Task: estimate the hybrid DFT (HSE06) result for Sn4CuPd [P4/mmm].
Answer: electronic DOS in a window of about ±0.4 eV centered on the Fermi energy 0.342 states/eV per atom and highest phonon frequency at q = 0 for the cell used in the calculation 158.4 cm^-1

Task: estimate the DFT (LDA) result for Ti5HfC3N3 [P4mm].
Answer: electronic DOS in a window of about ±0.4 eV centered on the Fermi energy 0.314 states/eV per atom

Q: What does hybrid DFT (HSE06) give for Ir5Fe [Cmmm]?
A: The electronic DOS in a window of about ±0.4 eV centered on the Fermi energy is 0.621 states/eV per atom and the largest on-site spin moment is 3.667 μ_B.

Task: estimate the hybrid DFT (HSE06) result for YRh2Al2 [Fmmm].
Answer: electronic DOS in a window of about ±0.4 eV centered on the Fermi energy 0.397 states/eV per atom and highest phonon frequency at q = 0 for the cell used in the calculation 383.4 cm^-1